## HfZrO4 (Pc, No. 7), Ga_Hf–C_O, polar orthorhombic phase, Hf and Zr in alternate (001) planes, charge +3, at a 3-fold site of O, C1 symmetry
HSE06 at r2SCAN's lattice results
remark: the structure may be metastable in r2SCAN
⟨d(C–O)⟩ over 3 O neighbors of the defect C: 1.413 Å